{"compound": "Pca2_1 ZrO₂ (101) slab in vacuum (8 cation layers)", "system": "polar c axis, 1 O adsorbed as peroxide per 37 Å² cell on each surface", "method": "one-shot HSE06 on r²SCAN+rVV10 orbitals and geometries", "remark": "not checked against measurements; it may have no barrier to the lower form; only metastable; the k-mesh can miss a band edge", "electron affinity (EA) based on the bulk conduction band edge, on the face with positive polarisation charge [eV]": 0.98, "χ (bulk CBM, P⁻ surface) [eV]": 3.85}